Computed values

Within HISS, a missing hafnium atom in monoclinic HfO₂ in #14 (net spin 1 μB at charge +1 and 0 μB at charge 0) (remark: the same atoms are lower as another defect; such values missed their lab check) is found to have a vertical emission energy for radiative electron capture at charge state +1 of 3.73 eV.